Calculations on inverse Heusler Fe2CoSi with r2SCAN meta-GGA yield a shear modulus of 111 GPa and a Young's modulus of 285 GPa.